First-principles data

PbHgF6 in P-6 was studied in DFT-r2SCAN, where its net magnetization equals 0.0 μB per atom.

Within DFT-PBE, CsB3O5 in Fdd2 is found to have a net magnetization of 0.0 μB per atom.

Within r2SCAN+rVV10, zinc-blende BeTe is found to have a net magnetization of 0.0 μB per atom.

LiCoPdF6 in Cmmm was studied in DFT-r2SCAN (remark: the magnetic order is undecided), where its net magnetization equals 0.2 μB per atom.